Calculated properties

formula	space group	case	method	remark	result
Au5YLa4(110) surface	P4/mmm	5.2 Å film	PBEsol	-	DOS within ~0.2 eV of EF 1.093 states/eV per atom
Cu2Pt(001) surface	I4_1/amd	11.1 Å film	r2SCAN+SOC	-	DOS within ~0.2 eV of EF 0.486 states/eV per atom
CuNi2Mn	I4/mmm	-	r2SCAN	-	DOS within ~0.2 eV of EF 0.524 states/eV per atom; mean Fermi speed 4.319 10⁵ m/s; spin polarization P close to the Fermi level -24.16 %; highest spin magnetic moment among all atomic sites 3.646 μ_B
Ni5Pt6Mo	-	(001) film, about 11 Å thick ({110} on the underlying tetragonal axes), with Fe for the outermost Ni	optPBE-vdW	-	DOS within ~0.2 eV of EF 1.067 states/eV per atom; spin polarization P close to the Fermi level -41.84 %; highest spin magnetic moment among all atomic sites 2.997 μ_B
CuHfSc(100) surface	P4/nmm	6.3 Å film	WC	-	DOS within ~0.2 eV of EF 1.360 states/eV per atom
Cr5Mo4	I4/mmm	-	HSE06	-	DOS within ~0.2 eV of EF 0.427 states/eV per atom
Tl2WCl4Br2	C2/m	(001) surface, 11.4 Å film	PBEsol	-	DOS within ~0.2 eV of EF 1.096 states/eV per atom
AlZr2N	R-3m	-	optB88-vdW	-	DOS within ~0.2 eV of EF 0.374 states/eV per atom; mean Fermi speed 4.405 10⁵ m/s
In2CuPd8(100) surface	C2/m	20.0 Å film	N12	-	DOS within ~0.2 eV of EF 0.526 states/eV per atom
Sc4TiN5	I4/mmm	(110) surface, 8.8 Å film	HSE06	-	DOS within ~0.2 eV of EF 0.111 states/eV per atom
InHf4MgN2(11-20) surface	P-6m2	8.0 Å film	r2SCAN	-	DOS within ~0.2 eV of EF 0.565 states/eV per atom
AlFeMn(110) surface	I4mm	9.4 Å film	HSE12	-	DOS within ~0.2 eV of EF 0.166 states/eV per atom; spin polarization P close to the Fermi level 70.86 %; highest spin magnetic moment among all atomic sites 3.683 μ_B
Zr4Co	Ibam	(010) surface, 6.3 Å film	LDA	-	DOS within ~0.2 eV of EF 1.548 states/eV per atom
Zr2Ti2C3N	R-3m	(11-20) surface, 7.9 Å film	LDA	-	DOS within ~0.2 eV of EF 0.307 states/eV per atom
HfVS2Se2	Cm	sheet, 2 layers	rVV10	-	DOS within ~0.2 eV of EF 0.435 states/eV per atom; spin polarization P close to the Fermi level 81.66 %; highest spin magnetic moment among all atomic sites 1.177 μ_B
RuLaSi2(010) surface	P2_1/m	10.2 Å film	rev-vdW-DF2	-	DOS within ~0.2 eV of EF 0.500 states/eV per atom
Ru2CsAs2(101) surface	I4/mmm	3.9 Å film	PBEsol	doubtful	DOS within ~0.2 eV of EF 1.030 states/eV per atom
CuScY(110) surface	I4mm	14.1 Å film	PBEsol	-	DOS within ~0.2 eV of EF 1.338 states/eV per atom
In3IrCa3Ge2	P-62m	-	optB88-vdW	-	DOS within ~0.2 eV of EF 0.612 states/eV per atom
PtAg3	I4/mmm	(100) surface, 6.1 Å film	r2SCAN	-	DOS within ~0.2 eV of EF 0.304 states/eV per atom
La4As2TeS	Imma	(110) surface, 9.2 Å film	HISS	doubtful	DOS within ~0.2 eV of EF 0.267 states/eV per atom
TaHfS2Se2	Cm	sheet, 2 layers	r2SCAN+D3(BJ)	-	DOS within ~0.2 eV of EF 0.370 states/eV per atom
AlRu3NbTi(010) surface	Amm2	8.6 Å film	vdW-DF-cx	-	DOS within ~0.2 eV of EF 0.716 states/eV per atom
Sc2Fe2CSn2(010) surface	C2/m	8.4 Å film	r2SCAN	-	DOS within ~0.2 eV of EF 0.447 states/eV per atom; spin polarization P close to the Fermi level -4.17 %; highest spin magnetic moment among all atomic sites 2.690 μ_B
Mo2WTa3	-	(100) film, about 9 Å thick (on the ordered crystal's own axes)	TM	-	DOS within ~0.2 eV of EF 0.850 states/eV per atom
GaCu2PdSc4(10-10) surface	R-3m	5.3 Å film	GAM	-	DOS within ~0.2 eV of EF 1.087 states/eV per atom
AlNiPdHf	P-6m2	-	HSE06	-	DOS within ~0.2 eV of EF 0.452 states/eV per atom
ordered Hf0.5Zr0.5TaSi(100) surface	I4mm	3.8 Å film	BEEF-vdW	-	DOS within ~0.2 eV of EF 1.375 states/eV per atom
Ti2Ni2GeSi	Pmc21	(110) surface, 9.7 Å film	LDA	-	DOS within ~0.2 eV of EF 0.879 states/eV per atom
MoV2(110) surface	I4/mmm	6.4 Å film	r2SCAN	-	DOS within ~0.2 eV of EF 1.221 states/eV per atom
PtSrBaSi	-	(11-20) film, about 11 Å thick (on the ordered crystal's own axes)	r2SCAN	-	DOS within ~0.2 eV of EF 0.755 states/eV per atom
CaAg2In	P63/mmc	(10-10) surface, 8.2 Å film	SOGGA	-	DOS within ~0.2 eV of EF 0.593 states/eV per atom